DFT results

With rev-vdW-DF2, we obtain for Ge₄Se₃Sn₂Te₃(010) surface in No. 8 (18.8 Å thick film) an ionisation energy of 4.6 eV.
With PBE, we obtain for CdMnS₂(100) surface in No. 31 (6.1 Å thick film) an ionisation energy of 4.9 eV.
Calculations on Al₂InN₅Sc₂(110) surface in No. 12 (8.8 Å thick film) with PBE yield an ionisation energy of 3.5 eV.
Calculations on the (100) surface of K2PtH4 in I4/mmm (14.2 Å film) with HSE06@PBE yield an ionisation energy of 5.9 eV.